{"formula": "BaCaWO3F4", "sg": "Cc", "xc": "GGA-PBEsol", "remark": "doubtful: the cell and its end members may not have kept one structure", "alloy formation enthalpy from the Cc parent compounds Ba₂WO₃F₄ and Ca₂WO₃F₄ [meV per atom]": -13.98}
{"formula": "triclinic Ba₃CaF₈O₆W₂", "sg": "P1, triclinic", "xc": "DFT-LDA", "remark": "doubtful: it includes the strain energy of another functional's geometry", "alloy formation enthalpy from the Cc parent compounds Ba₂WO₃F₄ and Ca₂WO₃F₄ [meV per atom]": -2.799}